Computed values

Compound & Method & Segregation energy from the bulk [eV] & Shift of the electron barrier [eV] \\
\hline
Al substituting for Si in plane 3 (site 1, 4 Si neighbors) at the a-Ti0.50Si0.50/Si interface, sample 11 & HSE06 (unrelaxed) & -0.8 & 0.441 \\